Computed values

HSE06 run on monoclinic Hf2TiO6 [Cc] finished: calculated minimum direct band gap = 4.97 eV, calculated fundamental gap including spin–orbit effects = 4.90 eV
r²SCAN run on RhBe2Al [Fm-3m] finished: shear modulus μ = 51 GPa, elastic modulus = 139 GPa
r²SCAN run on rhombohedral Ba4Te3 [R-3m] finished: formation energy = -1.78 eV per atom
r²SCAN run on rhombohedral MgAl2GeO6 [R3], H at an interstitial site finished: interstitial hydrogen binding energy = -2.86 eV, ΔV on adding one H atom = 9.8 Å³, change in total cell magnetisation on addition of one hydrogen atom = 1 μB
BEEF-vdW, on RPBE's structures run on CoTe3 [P21/c], (100) surface, slab: large finished: H adsorption energy (BEEF-vdW) = 0.57 eV, S adsorption energy (BEEF-vdW) = 0.23 eV, BEEF-vdW adsorption energy of H relative to that of S = 0.34 eV
HSE06 run on monoclinic W4O11 [P2/c] finished: calculated energy band gap = 0.65 eV
r²SCAN run on orthorhombic Ta21O25 [Cmmm] finished: magnetic moment = 0.00 μB per atom
r²SCANh run on Tl3Cu7Mg16Al6Se32 [P-42m] finished: volume per atom = 24.9 Å³/atom
r²SCAN run on Yb4Zr3TiO12 [P-1] finished: volume per atom = 12.5 Å³/atom
HSE06 run on Na(HNO3)3(NO3) [R3] finished: calculated energy band gap = 5.27 eV
r²SCAN run on Sr3Nb4O12F2 [C2/c] finished: volume per atom = 13.8 Å³/atom
r²SCAN run on rhombohedral Ni2InRuO6 [R3] finished: magnetic moment = 0.10 μB per atom
HSE06 run on monoclinic Hg5Cd5Te2S8 [P21] finished: calculated energy band gap = 1.08 eV
r²SCAN+U run on Co2Pt3O8 [R-3m] finished: shear modulus μ = 49 GPa, elastic modulus = 133 GPa
r²SCAN run on ThPa3NbV4Si3O28 [P1] finished: formation energy = -3.10 eV per atom
PBE0 run on orthorhombic Ca3MgO4 [Cmmm] finished: formation energy = -2.89 eV per atom
r²SCAN+rVV10 run on RuSbI [P213] finished: shear modulus μ = 70 GPa, elastic modulus = 171 GPa
HSE06 run on monoclinic Ge5Si67As6 [Cm] finished: calculated energy band gap = 0.54 eV
r²SCAN run on orthorhombic Al2WO6 [Pnma] finished: calculated minimum direct band gap = 3.09 eV
derived from HSE06, and from the study of doping limits (r²SCAN+rVV10, against HSE06's band edges) run on Ga3AsS3 [Cmc21] finished: energy difference between the n-type and p-type doping limits = 1.48 eV
r²SCAN run on orthorhombic NbFe10Co16Ni8Ga13 [Pmm2] finished: volume per atom = 11.8 Å³/atom
r²SCAN run on Rh7PdZn6Te [Pmm2] finished: volume per atom = 14.3 Å³/atom
r²SCAN+rVV10 run on Sr5N3 [C2/m] (remark: the magnetic order is undecided) finished: magnetic moment = 0.06 μB per atom
r²SCAN run on Cs2Pd3Se4 [Fmmm] finished: frequency of the most intense Raman mode above 50 cm⁻¹ = 214 cm-1, Raman scattering efficiency of the strongest peak above 50 cm⁻¹ = 1174.0 10⁻⁹ per cm and steradian, total Raman dS/dΩ (non-LO modes with ω > 50 cm⁻¹) = 3370.3 10⁻⁹ per cm and steradian, strongest-peak-to-total Raman area ratio A_peak/A_total = 35 %, ω_max(Γ) without LO-TO splitting = 244 cm-1
r²SCAN run on hexagonal RbZnF3 finished: formation energy = -2.81 eV per atom
r²SCAN run on cubic Ba2PbHfO6 [Fm-3m] finished: formation energy = -2.79 eV per atom
r²SCAN run on tetragonal SrAl2Ge2(001) slab [I4/mmm] finished: work function Φ = 1.89 eV
r²SCAN run on monoclinic In7GaO12 [C2/c] finished: degree of elongation of the equilibrium particle shape = 1.02, flatness of the crystal's equilibrium form = 1.02, percentage of total facet area from the dominant form in the equilibrium morphology = 52 %, weighted surface energy γ̄ (Wulff shape) = 0.99 J m⁻², 5 nm particle formation energy = -1.751 eV per atom, ECS sphericity = 0.85
r²SCAN run on hexagonal WPd3 [P63/mmc] finished: volume per atom = 14.9 Å³/atom
r²SCAN+rVV10 run on monoclinic CsHf6O2N7 [C2/m] finished: weighted surface energy γ̄ (Wulff shape) = 0.71 J m⁻², percentage of total facet area from the dominant form in the equilibrium morphology = 66 %, flatness of the crystal's equilibrium form = 4.27, degree of elongation of the equilibrium particle shape = 1.02, ECS sphericity = 0.63, 5 nm particle formation energy = -1.996 eV per atom
r²SCAN+U, scaled to measurement run on tetragonal ZnF2 [I-42d] finished: Eem(Mn²⁺) from r²SCAN+U = 2.32 eV
RPBE run on monoclinic W14Os3Ir15 [Pm] (remark: −0.01 eV on another face) finished: RPBE adsorption energy difference E_ads(N) − E_ads(O) = -0.27 eV